Calculated properties

Calculations on N₂ on Ir(111) bearing a (2×2) quarter layer of O at fcc sites (coverage 0.98 per nm², intact) with vdW-DF2 yield a shortest N-Ir bond length between adsorbate and surface of 2.02 Å.